Calculated properties

1. MnCuZnP2 (manganese copper zinc phosphide) (space group Pm, monoclinic): r2SCAN+rVV10 cell volume per atom 16 Å^3/atom
2. MnZrSe3 (manganese zirconium selenide) (space group R-3, rhombohedral): r2SCAN+rVV10 cell volume per atom 23 Å^3/atom
3. IrI2Br2 (space group P-1, triclinic): r2SCAN+rVV10 cell volume per atom 32 Å^3/atom
4. Ge2TaO6 (space group Pc): DFT-r2SCAN cell volume per atom 11 Å^3/atom